Computed values

Within r2SCAN+rVV10, a manganese-for-aluminum substitution (MnAl) in ordered In₀.₇₅Al₀.₂₅As (space group P4̄3m) (ordered phase of the alloy) is found to have a distance from the Mn atom to its nearest neighbour, As (charge 0) of 2.46 Å, a displacement of the Mn atom from the lattice site (charge 0) of 0.02 Å, a distance from the Mn atom to its nearest neighbour, As (charge -1) of 2.51 Å and a displacement of the Mn atom from the lattice site (charge -1) of 0.01 Å.